With GGA-PBEsol, we obtain for rhombohedral BaTiO3 [R3m] a mean electron mass of 1.13 m_e. When BaTiO3 (P4mm) is measured, the electron mass is 6.5 m_e.
Calculations on InAlN2 [I-42d] with DFT-LDA (remark: doubtful: it includes the strain energy of another functional's geometry) yield an energy relative to the P3m1 structure of -97.54 meV/atom.
With GGA-PBEsol, we obtain for ordered CuIn0.5Al0.5O2 [C2/m] (ε_biax = -1% in the (001) plane) a lowest optical phonon at the zone centre (negative if imaginary) of 104.3 cm⁻¹.
With GGA-PBE, we obtain for zinc-blende GaP [F-43m] an energy of formation of -0.43 eV/atom. Experiment gives it a formation enthalpy of -24.9 kcal/mol (sphalerite, 298 K, from cell with black phosphorus, emf).
With GGA-PBEsol, we obtain for Pd5InSn [R3m] (remark: doubtful: it includes the strain energy of another functional's geometry) an energy of formation of -0.31 eV/atom.
With PET-OMat-S (machine-learned potential), we obtain for Co2PtNiSi4 [Pm] (+2% biaxial strain in the (010) plane) an energy relative to the unstrained cell of 4.853 meV/atom and a mean in-plane stress, positive in tension of 3.090 GPa.
Calculations on the In-Ga-Bi compound In2GaBi3 [P3m1] with PET-OMAD-S (machine-learned potential) yield a shear modulus (Hill average) of 14.16 GPa, a Young's modulus (Hill average) of 37.49 GPa, an elastic constant C11 of 56.78 GPa, an elastic constant C12 of 25.66 GPa, an elastic constant C13 of 22.70 GPa and an elastic constant C33 of 64.09 GPa.
With GGA-PBE, we obtain for eta-AuSn4 [Ccce] (-3.6% biaxial strain in the (100) plane) a longest distance from Sn to its first shell of neighbours of 3.065 Å and a strain normal to the (100) plane of 4.146 %.
Calculations on the Ba-Al compound BaAl4 [I4/mmm] (ε_[001] = +1.5%, uniaxial) with r²SCAN yield a lattice constant a of 4.541 Å, a lattice constant c of 11.50 Å, a density of 3.434 g/cm³, a mean distance to the nearest neighbour of 2.876 Å, a shortest distance from Ba to its first shell of neighbours of 3.492 Å and a longest distance from Ba to its first shell of neighbours of 3.664 Å. In experiments on unstrained BaAl4 (BaAl4 type, I4/mmm), a = 4.57, c = 11.25 Å. In experiments on unstrained BaAl4 (I4/mmm), the density is 3.54 g/cm³ (X-ray density).
Calculations on titanium sulfide (TiS) [P-6m2] (+2% strain along [0001], no Poisson relaxation) with GGA-PBEsol (remark: without LO-TO splitting) yield a top optical phonon of 373 cm-1.
With GGA-PBEsol, we obtain for TiYAl2O6 [P4/mmm] a volume of 9.7 Å³/atom.
Calculations on ordered Sn0.2Si0.3Ge0.5 [R3m] (ε_[0001] = +1.5%, uniaxial) with PET-OMAD-S (machine-learned potential) yield an energy relative to the unstrained cell of 1.745 meV/atom and a uniaxial stress, positive in tension of 1.546 GPa.
With PET-OMat-S (machine-learned potential), we obtain for ordered Mg0.2Hg0.8Se [I-4m2] a volume of 30.0 Å³/atom.
With PBE+U, we obtain for cadmium tantalum vanadium oxide (CdTaVO6) [P-1] (P-1 site ordering, fraction of unlike pairs = 67%) (remark: doubtful) a hole mass (harmonic mean over directions) of 1.438 m_e.
Calculations on GaAl3As4 [Cm] (+4.5% shear strain between [001] and [010]) with revPBE+D3(BJ) yield a hole mass (harmonic mean over directions) of 0.237 m_e.
Calculations on a sheet of Sn3PbS2Se2 with HSE (remark: doubtful) yield an ionization energy of 4.41 eV.
Calculations on calcium nickel molybdenum oxide (Ca2NiMoO6) [Fm-3m] with PET-OMat-S (machine-learned potential) yield a longitudinal speed of sound in a polycrystal of 7.056 km/s, a transverse speed of sound in a polycrystal of 3.768 km/s and an elastic Debye temperature of 547.8 K.
Calculations on ordered Hf0.5Zr0.5O2 [P-4m2] (ε_[001] = +2.4%, uniaxial) with GGA-PBEsol yield an energy relative to the unstrained cell of 5.262 meV/atom and a uniaxial stress, positive in tension of 6.562 GPa.
With TASK, we obtain for cubic SrTiO3 [Pm-3m] (at 3 GPa) (remark: doubtful) a hole mass (harmonic mean over directions) of 1.171 m_e.
With PET-OMAD-S (machine-learned potential), we obtain for ZrTi3O8 [P-4m2] (-2.4% biaxial strain in the (110) plane) an energy relative to the unstrained cell of 8.683 meV/atom and a mean in-plane stress, positive in tension of -4.883 GPa.
With DFT-LDA, we obtain for potassium scandium hafnium oxide (KScHf2O6) [Amm2] (remark: doubtful: it includes the strain energy of another functional's geometry) an energy of formation of -3.50 eV/atom.
Calculations on niobium tin sulfide (NbSnS4) [C2/m] (ε_biax = +1.6% in the (100) plane) with PBE+D3(BJ) yield a longest distance from S to its first shell of neighbours of 2.659 Å and a strain normal to the (100) plane of -1.392 %.
Calculations on AuCuIn8 [C222] (-3% biaxial strain in the (001) plane) with GGA-PBE (remark: doubtful) yield a density of states within about 0.2 eV of the Fermi level of 0.381 states/eV per atom.
With HSE06@PBE, we obtain for ordered AlTe0.5Se0.25S0.25 [P3m1] (ε_[1-100] = +2%, uniaxial) a computed smallest direct gap of 1.980 eV.